First-principles data

We ran DFT (PBEsol) on tetragonal WO3 in P-421m, tetragonal and found that its lattice constant a is 7.598 Å, its lattice constant c is 3.868 Å, its density is 6.897 g/cm³ and its mean distance to the nearest neighbour is 1.808 Å. In the lab, WO3 (P21/c) shows a density of 7.16 g/cm³.

When ScZnAlO4 in R3m (-3% biaxial strain in the (0001) plane, other dimensions held) is calculated with rigid-ion Morse (force field), the lowest optical phonon at the zone centre (negative if imaginary) is 123.4 cm⁻¹.

We ran SCAN on tetragonal Ir2Pd in I4/mmm, tetragonal (-3% uniaxial strain parallel to [001]) and found that its volume is 14 Å³ per atom.

When TaWMoRu in F-43m is calculated with LAK, the calculated band gap is 0.0 eV.